Calculated properties

compound	symmetry	system	method	remark	result
BaLa2Se3	P-3m1	substitutional Cl on the Se site (next to 3 Ba and 3 La), 1 of 12 replaced	r²SCAN+SOC	-	average DOS within approximately ±0.4 eV of the Fermi level 0.498 states/eV per atom
MgNi2Al	Fm-3m	-	HSE06	-	calculated VBM–CBM gap 0.0 eV
Sc3InC	R-3m	-	PBEsol	doubtful: the average over energy may be far from the value at the Fermi level itself, and can even change the other way	average DOS within approximately ±0.4 eV of the Fermi level 0.325 states/eV per atom
Ba4O3	P-43m	-	HSE06	-	calculated widest band gap in the vicinity of the Fermi level 1.696 eV; calculated gap between the highest occupied and lowest unoccupied levels 0.441 eV
LaYPt2	Amm2	-	r²SCAN-L	-	calculated VBM–CBM gap 0.0 eV
ordered TiTa0.5Nb0.5C2(110) slab	P4mm	4.4 Å thick film	GAM	-	average DOS within approximately ±0.2 eV of the Fermi level 0.428 states/eV per atom
PbCdZn2Se4(100) slab	I-4	15.3 Å thick film	vdW-DF2	doubtful: it includes the strain energy of another functional's geometry	surface energy per unit area 0.4 J/m^2
LaYInGa	-	(110) thin film, approximately 8 Å thick, with Tl on the outermost In sites	HISS+SOC	-	average DOS within approximately ±0.2 eV of the Fermi level 0.683 states/eV per atom
Cs3PS3	R3m	neutral S vacancy, 28-atom host supercell, chemical potentials taken from the elemental phases	SG4	doubtful: it includes the strain energy of another functional's geometry	defect formation energy 2.3 eV
BaRhGe3	I4mm	(100) surface, 11.3 Å film	WC	-	work function 3.6 eV
Ca6ZnGa	I4/mmm	-	PBEsol	-	elastic modulus C33 36.49 GPa; elastic modulus C44 19.98 GPa; ν_VRH 0.221; aggregate compressional wave velocity VP 4.431 km s⁻¹; polycrystalline transverse sound velocity 2.651 km s⁻¹; ΘD (elastic) 275.8 K
AuPb3(100) slab	I-42m	9.0 Å thick film	HSE12s	doubtful: it includes the strain energy of another functional's geometry	surface energy per unit area 0.5 J/m^2